At the DFT (r2SCAN) level, ScNi5 (#191) (remark: metallic, and in good metals electrons carry most of the heat) shows a bulk/shear modulus ratio of 2.07, a speed of sound (longitudinal) of 6.24 km s⁻¹, a transverse acoustic velocity of 3.38 km s⁻¹, a mean sound speed of 3.77 km s⁻¹, a θ_Debye of 484 K and a κ_min of 1.3 W/m·K.